1. Pd9Ag2Sn [P4/mmm], neutral Pd vacancy (site 3 of 4), 24-atom cell: r2SCAN+SOC DOS within ~0.4 eV of E_F 0.788 states/eV per atom
2. CuTi4Si4 [C2/m, #12]: SG4 (remark: doubtful: it includes the strain energy of another functional's geometry) formation energy -0.8 eV per atom
3. SrZn2F6 [P-31m], neutral Zn vacancy, 27-atom cell, from the pure elements: mBEEF (remark: doubtful: it includes the strain energy of another functional's geometry) E_f 8.7 eV
4. HgCd4Mg2Se7 [R3m, #160]: DFT-HSE06 computed widest gap in the density of states around E_F 1.175 eV, computed HOMO-LUMO gap 1.175 eV
5. SrCaGeS4 [Fdd2]: DFT-r2SCAN atomic volume 26 Å³/atom
6. Al4GaN2P3 [I-4m2, #119]: MACE-MPA-0+D3(BJ) (machine-learned potential) bulk modulus B 115 GPa
7. orthorhombic neptunium, (001) facet, film thickness 5.9 Å: DFT-r2SCAN workfunction 2.8 eV
8. C49 hafnium disilicide: TM DOS within ~0.4 eV of E_F 0.270 states/eV per atom